First-principles data

* SiCl3 (space group R-3, rhombohedral), -1.6% biaxial strain in the (0001) plane: PET-MAD-S 1.6+D3(BJ) (machine-learned potential) energy relative to the unstrained cell 0.967 meV/atom, mean in-plane stress, positive in tension -0.365 GPa
* ordered CdSe0.5Te0.5 (space group P-4m2, tetragonal), +2% uniaxial strain along [100]: CHGNet 0.3.0+D3(BJ) (machine-learned potential) energy relative to the unstrained cell 0.267 meV/atom, uniaxial stress, positive in tension 0.064 GPa
* carbon disulphide (space group P4_2/mnm, tetragonal), +0.75% biaxial strain in the (001) plane: r²SCAN+D3(BJ) energy relative to the unstrained cell 0.040 meV/atom, mean in-plane stress, positive in tension 0.038 GPa
* PtZrGe (space group Pnma, orthorhombic), +0.5% biaxial strain in the (001) plane: PET-OMat-S (machine-learned potential) energy relative to the unstrained cell 0.763 meV/atom, mean in-plane stress, positive in tension 1.386 GPa
* tin(II) selenide, free-standing 2D crystal, +6% biaxial strain in its plane: WC energy relative to the unstrained cell 50.99 meV/atom, mean in-plane stress, positive in tension 2.460 N/m
* GeSi13 (space group Cm, monoclinic), -1.6% uniaxial strain along [010]: Tersoff (force field) energy relative to the unstrained cell 2.257 meV/atom, uniaxial stress, positive in tension -2.196 GPa
* Cu3Co4 (space group I4/mmm, tetragonal), -2% uniaxial strain along [100]: MEAM (force field) energy relative to the unstrained cell 3.059 meV/atom, uniaxial stress, positive in tension -4.365 GPa
* Ga2In (space group I4/mmm, tetragonal), +1% biaxial strain in the (001) plane: PET-OMat-S (machine-learned potential) energy relative to the unstrained cell 0.609 meV/atom, mean in-plane stress, positive in tension 0.441 GPa
* Sn2PbSrO6 (space group I-42m, tetragonal), +3% biaxial strain in the (100) plane: HSE06 (remark: doubtful: two programs disagree under PBEsol) energy relative to the unstrained cell 20.69 meV/atom
* CuKRb2Cs2Sb2 (space group R-3m, rhombohedral), +1% biaxial strain in the (10-10) plane: MACE-MPA-0 (machine-learned potential) energy relative to the unstrained cell 0.595 meV/atom, mean in-plane stress, positive in tension 0.226 GPa
* tetragonal perovskite potassium manganese trifluoride (space group I4/mcm, tetragonal), -3% uniaxial strain along [001]: PET-OMat-S+D3(BJ) (machine-learned potential) (remark: not the ground state) energy relative to the unstrained cell 4.335 meV/atom, uniaxial stress, positive in tension -3.217 GPa
* ordered Sn0.5Ge0.5 (space group Amm2, orthorhombic), -0.5% uniaxial strain along [100]: GFN1-xTB (tight binding) energy relative to the unstrained cell 0.164 meV/atom, uniaxial stress, positive in tension -0.572 GPa
* InZnAsSe (space group R3m, rhombohedral), +3% biaxial strain in the (0001) plane: WC energy relative to the unstrained cell 15.08 meV/atom, mean in-plane stress, positive in tension 3.176 GPa
* CV2 (space group P-3m1, trigonal), +2% biaxial strain in the (11-20) plane: PET-OMAD-S (machine-learned potential) energy relative to the unstrained cell 12.13 meV/atom, mean in-plane stress, positive in tension 8.929 GPa
* ordered HgSe0.8Te0.2 (space group R3m, rhombohedral), -3% biaxial strain in the (0001) plane: SOGGA11 energy relative to the unstrained cell 13.98 meV/atom, mean in-plane stress, positive in tension -2.169 GPa
* ZnHg4SeTe4 (space group R3m, rhombohedral), +0.5% uniaxial strain along [0001]: PBEsol energy relative to the unstrained cell 0.147 meV/atom, uniaxial stress, positive in tension 0.299 GPa
* Au2Nb3 (space group I4/mmm, tetragonal), -3% uniaxial strain along [001]: PET-OMAD-S (machine-learned potential) energy relative to the unstrained cell 9.949 meV/atom, uniaxial stress, positive in tension -6.352 GPa
* H6SeSBr2 (space group R3m, rhombohedral), +1% biaxial strain in the (0001) plane: rev-vdW-DF2 energy relative to the unstrained cell 0.278 meV/atom, mean in-plane stress, positive in tension 0.308 GPa
* HgZnMg4As4 (space group P3m1, trigonal), -4.5% uniaxial strain along [0001], other dimensions held: PET-MAD-S 1.6+D3(BJ) (machine-learned potential) energy relative to the unstrained cell 14.98 meV/atom, uniaxial stress, positive in tension -5.395 GPa
* SnFe3 (space group P6_3/mmc, hexagonal), +0.5% biaxial strain in the (10-10) plane: PET-OMat-S (machine-learned potential) energy relative to the unstrained cell 0.461 meV/atom, mean in-plane stress, positive in tension 1.019 GPa
* SnTiBa2O6 (space group Fm-3m, cubic), -0.75% biaxial strain in the (001) plane: rigid-ion Morse (force field) energy relative to the unstrained cell 1.167 meV/atom, mean in-plane stress, positive in tension -1.893 GPa
* inverse perovskite SnSr3O, -3% biaxial strain in the (001) plane, other dimensions held: MACE-MPA-0 (machine-learned potential) energy relative to the unstrained cell 19.18 meV/atom, mean in-plane stress, positive in tension -4.042 GPa
* lanthanum orthoferrite (space group Imma, orthorhombic), -0.8% biaxial strain in the (001) plane: PBEsol (remark: doubtful) energy relative to the unstrained cell 1.276 meV/atom, mean in-plane stress, positive in tension -2.367 GPa
* Co2MnCrZr2 (space group Cmcm, orthorhombic), -1.5% biaxial strain in the (100) plane: SevenNet-l3i5 (machine-learned potential) energy relative to the unstrained cell 5.746 meV/atom, mean in-plane stress, positive in tension -4.378 GPa
* Sr4Te3 (space group R-3m, rhombohedral), -1.6% uniaxial strain along [1-100]: r²SCAN+D3(BJ)-ATM energy relative to the unstrained cell 1.223 meV/atom, uniaxial stress, positive in tension -0.606 GPa
* Ga4CaO7 (space group C2/c, monoclinic), +1.5% uniaxial strain along [010]: GFN1-xTB (tight binding) energy relative to the unstrained cell 1.016 meV/atom, uniaxial stress, positive in tension 1.645 GPa
* stannite-type SnCdCu2Te4, +1.2% biaxial strain in the (110) plane: MACE-MPA-0 (machine-learned potential) energy relative to the unstrained cell 2.027 meV/atom, mean in-plane stress, positive in tension 0.860 GPa
* Co4RuNb (space group F-43m, cubic), +1.5% biaxial strain in the (111) plane, other dimensions held: PBEsol energy relative to the unstrained cell 8.518 meV/atom, mean in-plane stress, positive in tension 7.926 GPa
* hafnium triselenide (space group Cmcm, orthorhombic), +0.5% biaxial strain in the (010) plane: r²SCAN+D3(BJ) energy relative to the unstrained cell 0.492 meV/atom, mean in-plane stress, positive in tension 0.686 GPa
* ZnIrMg2O6 (space group R3, rhombohedral), +4.5% shear strain between [11-20] and [0001]: MACE-MPA-0 (machine-learned potential) energy relative to the unstrained cell 2.108 meV/atom, shear stress 1.384 GPa
* Bi2Ca5O2 (space group P4/mmm, tetragonal), +3.6% biaxial strain in the (001) plane, other dimensions held: PBEsol+D3 energy relative to the unstrained cell 26.17 meV/atom, mean in-plane stress, positive in tension 4.635 GPa
* Co3CeB2 (space group P6/mmm, hexagonal), +2% biaxial strain in the (0001) plane: PET-OMat-S (machine-learned potential) energy relative to the unstrained cell 6.776 meV/atom, mean in-plane stress, positive in tension 4.100 GPa